low-density non-crystalline InGaZnO4 (mass density 5.53 g/cm³), O atom (neighbours Ga at 1.84 Å (which has 3 O), Zn at 1.94 Å (4 O), Zn at 1.95 Å (4 O), Zn at 2.36 Å (5 O); 3.33 Å from the defect) at an O vacancy (charge 0; the missing O was bonded to 2 Ga and 3 Zn; nearest metals Zn at 1.7 Å, Ga at 1.7 Å, Ga at 2.3 Å, Zn at 2.4 Å and Zn at 2.5 Å), 1 eV broadening, energy scale calibrated to ZnO's measured peak
functional: r2SCAN with a full core hole
remark: such values missed their lab check; a learned potential made the glass
X-ray absorption onset E_onset at the O K edge (0.25 Mb criterion): 531.89 eV
normalized first moment of the O K-edge XAS spectrum over 528–548 eV: 538.89 eV
energy of the 1st of 2 peaks in the oxygen K-edge X-ray absorption spectrum: 535.2 eV
hν at the 2nd of 2 O K-edge absorption maxima: 538.8 eV